Calculated properties

We ran PBEsol on r²SCAN+rVV10 geometries on N in place of O at the 180° domain wall on (010) in polar orthorhombic (Pca21) ZrO2 (with the tetragonal pattern kept and the polar layers in register, charge -1, defect at (0.25, 0.75, 0.25) of the non-polar parent's cell, 3-fold O site, one defect per 54 Å² of wall, wall moving with oxygen staying in its cation tetrahedron) (remark: not checked against measurements) and found that its domain-wall propagation barrier in the absence of the defect, at equal wall area is 0.098 eV.